First-principles data

- Sb in Cmce: r²SCAN+rVV10 average interband ε₂ between 800 and 2500 nm 13
- monoclinic Tl<sub>2</sub>Ti<sub>2</sub>O<sub>7</sub> in C2/m, no. 12: DFT (r2SCAN) average volume per atom 15 Å^3/atom
- trigonal Ba<sub>3</sub>Bi<sub>2</sub>PaO<sub>9</sub> in P-3m1, no. 164: DFT (r2SCAN) calculated band gap with SOC 0.00 eV
- Sr3Au3In8 in Immm: DFT (r2SCAN) ΔH<sub>f</sub> -0.5 eV/atom
- orthorhombic CoSiO<sub>3</sub> in Pbca, no. 61: r²SCAN+U average QTAIM charge of Co 1.44 e, average QTAIM charge of Si 3.32 e, average QTAIM charge of O -1.59 e
- Ti5S2 in C2/c: DFT (r2SCAN) average volume per atom 15 Å^3/atom
- HfSnMoO6 in P42nm, #102: DFT (r2SCAN) dE_g/dP -2.0 meV/GPa, calculated dE_g/d ln V 0.45 eV, calculated slope of the minimum direct gap vs. ln(V/V<sub>0</sub>) 0.37 eV, volume scaling exponent of the magnetic moment 0.18, bulk modulus of elasticity 225 GPa
- BaAgS2 in P4/mmm: r²SCAN+rVV10 EFG V<sub>zz</sub> (Ag) 7.43 ×10²¹ V/m², electric field gradient asymmetry η at the silver nucleus 0.00, EFG V<sub>zz</sub> (Ba) -4.25 ×10²¹ V/m², electric field gradient asymmetry η at the barium nucleus 0.00, Ba NQCC (absolute value) 24.3 MHz, highest Ba NQR frequency 12.1 MHz
- cubic HfNiPdSn in F-43m, no. 216: DFT (r2SCAN) 5d-projected electron count per Hf site in the occupied bands 3.1, hafnium 5d band centre (filled states only, Fermi level at zero) -3.04 eV, 3d-projected electron count per Ni site in the occupied bands 8.9, nickel 3d band centre (filled states only, Fermi level at zero) -1.87 eV, 4d-projected electron count per Pd site in the occupied bands 9.3, palladium 4d band centre (filled states only, Fermi level at zero) -4.07 eV
- orthorhombic BaBiS<sub>3</sub> in P2<sub>1</sub>2<sub>1</sub>2<sub>1</sub>, no. 19: r²SCAN+rVV10 shortest S–S bond length 2.11 Å, shortest Bi–S bond length 2.55 Å, shortest Ba–S bond length 3.09 Å
- monoclinic Sr<sub>3</sub>In<sub>3</sub>Al<sub>2</sub> in C2/m, no. 12: DFT (r2SCAN) EFG V<sub>zz</sub> (Al) 0.45 ×10²¹ V/m², electric field gradient asymmetry η at the aluminum nucleus 0.58, Al NQCC (absolute value) 1.60 MHz, highest Al NQR frequency 0.452 MHz
- orthorhombic SbP<sub>5</sub>O<sub>14</sub> in Pnma, no. 62: DFT (r2SCAN) average QTAIM charge of Sb 2.32 e, average QTAIM charge of P 3.87 e, average QTAIM charge of O -1.55 e